{"compound": "Sn₂TeSe₆", "space_group": "P3̄1m", "method": "rev-vdW-DF2", "formation energy [eV per atom]": -0.2}
{"compound": "double perovskite Ba₂YSbO₆", "space_group": "Fm3̄m", "system": "+4.5% shear strain between [110] and [001]", "method": "AM05", "calculated band gap [eV]": 4.0}
{"compound": "MnFe₃Co₂", "space_group": "Pm", "method": "PBEsol", "volume [Å³ per atom]": 11}
{"compound": "Mo₂Ru₇Co₃", "space_group": "Pm", "system": "+2.25% shear strain between [100] and [010]", "method": "r2SCAN", "magnetic moment [μB per atom]": 0.3}